Task: estimate the r²SCAN+rVV10 result for the 121Sb Mössbauer parameters of CsTl$_2$SbO$_4$ in Pmn2$_1$, No. 31.
Answer: chemical isomer shift of antimony with respect to InSb 5.87 mm/s, Sb Mössbauer quadrupole coupling constant e²qQ 3.50 mm/s, EFG tensor eigenvalue V$_{zz}$ for Sb -7.99 ×10²¹ V/m² and η$_Q$(Sb) 0.67

Q: What does DFT-r2SCAN give for the 121Sb Mössbauer parameters of Ti$_6$AlSb in Amm2, No. 38?
A: The chemical isomer shift of antimony with respect to InSb is 2.83 mm/s, the Sb Mössbauer quadrupole coupling constant e²qQ is -1.46 mm/s, the EFG tensor eigenvalue V$_{zz}$ for Sb is 3.32 ×10²¹ V/m² and the η$_Q$(Sb) is 0.72.

Task: estimate the r²SCAN+rVV10 result for the 121Sb Mössbauer parameters of Cs$_4$MnSb$_2$Br$_{12}$ in R$\bar{3}$m, No. 166.
Answer: chemical isomer shift of antimony with respect to InSb -8.70 mm/s, Sb Mössbauer quadrupole coupling constant e²qQ 2.49 mm/s, EFG tensor eigenvalue V$_{zz}$ for Sb -5.68 ×10²¹ V/m² and η$_Q$(Sb) 0.02

Task: estimate the DFT-r2SCAN result for the 121Sb Mössbauer parameters of Ti$_3$Mo$_3$Sb$_2$ in R32, No. 155.
Answer: chemical isomer shift of antimony with respect to InSb 3.40 mm/s, Sb Mössbauer quadrupole coupling constant e²qQ -0.64 mm/s, EFG tensor eigenvalue V$_{zz}$ for Sb 1.45 ×10²¹ V/m² and η$_Q$(Sb) 0.00

Task: estimate the r²SCAN+rVV10 result for the 121Sb Mössbauer parameters of C$_{32}$H$_{16}$CuF$_{12}$N$_8$Sb$_2$ in P$\bar{1}$, No. 2.
Answer: chemical isomer shift of antimony with respect to InSb 9.89 mm/s, Sb Mössbauer quadrupole coupling constant e²qQ 0.43 mm/s, EFG tensor eigenvalue V$_{zz}$ for Sb -0.99 ×10²¹ V/m² and η$_Q$(Sb) 0.88

Task: estimate the DFT-r2SCAN result for the 121Sb Mössbauer parameters of Au$_2$InSb in Amm2, No. 38.
Answer: chemical isomer shift of antimony with respect to InSb -3.03 mm/s, Sb Mössbauer quadrupole coupling constant e²qQ 2.34 mm/s, EFG tensor eigenvalue V$_{zz}$ for Sb -5.34 ×10²¹ V/m² and η$_Q$(Sb) 0.86

Task: estimate the r²SCAN+rVV10 result for the 121Sb Mössbauer parameters of Cs$_3$SbSe$_3$ in P2$_1$3, No. 198.
Answer: chemical isomer shift of antimony with respect to InSb -2.47 mm/s, Sb Mössbauer quadrupole coupling constant e²qQ 10.36 mm/s, EFG tensor eigenvalue V$_{zz}$ for Sb -23.6 ×10²¹ V/m² and η$_Q$(Sb) 0.00

Task: estimate the r²SCAN+rVV10 result for the 121Sb Mössbauer parameters of Sb$_2$Se$_3$ in R$\bar{3}$c, No. 167.
Answer: chemical isomer shift of antimony with respect to InSb -7.31 mm/s, Sb Mössbauer quadrupole coupling constant e²qQ 1.84 mm/s, EFG tensor eigenvalue V$_{zz}$ for Sb -4.19 ×10²¹ V/m² and η$_Q$(Sb) 0.00

Q: What does DFT-r2SCAN give for the 121Sb Mössbauer parameters of Ti$_4$ZnSbN$_2$ in P$\bar{6}$m2, No. 187?
A: The chemical isomer shift of antimony with respect to InSb is 0.20 mm/s, the Sb Mössbauer quadrupole coupling constant e²qQ is 9.35 mm/s, the EFG tensor eigenvalue V$_{zz}$ for Sb is -21.3 ×10²¹ V/m² and the η$_Q$(Sb) is 0.00.

Task: estimate the DFT-r2SCAN result for the 121Sb Mössbauer parameters of Ba$_2$Pt$_4$Ge$_3$Sb in P$\bar{4}$m2, No. 115.
Answer: chemical isomer shift of antimony with respect to InSb 0.54 mm/s, Sb Mössbauer quadrupole coupling constant e²qQ 7.56 mm/s, EFG tensor eigenvalue V$_{zz}$ for Sb -17.2 ×10²¹ V/m² and η$_Q$(Sb) 0.00

Q: What does DFT-r2SCAN give for the 121Sb Mössbauer parameters of AgMoSbO$_6$ in P$\bar{3}$1c, No. 163?
A: The chemical isomer shift of antimony with respect to InSb is 7.53 mm/s, the Sb Mössbauer quadrupole coupling constant e²qQ is -0.73 mm/s, the EFG tensor eigenvalue V$_{zz}$ for Sb is 1.67 ×10²¹ V/m² and the η$_Q$(Sb) is 0.00.

Q: What does r²SCAN+rVV10 give for the 121Sb Mössbauer spectrum of Y6AlSb2 in P-62m?
A: The chemical isomer shift of antimony with respect to InSb is 1.84 mm/s, the Sb Mössbauer quadrupole coupling constant e²qQ is -0.85 mm/s, the EFG tensor eigenvalue V$_{zz}$ for Sb is 1.94 ×10²¹ V/m² and the η$_Q$(Sb) is 0.00.